Task: estimate the HSE06 result for a (100) film of YbRu2Si2 (about 8 Å thick, with Co for the outermost Ru) (remark: doubtful).
Answer: work function φ 4.1 eV